compound  system  theory  remark  solute binding energy at the most stable site relative to a substitutional site in bulk NiAl, negative if bound [eV]
substitutional Si on the Al site at the Σ3 (112)[1-10] symmetric tilt grain boundary of CsCl-type NiAl  area per solute atom of 0.80 nm²  GGA-PBEsol  not checked against measurements  -0.09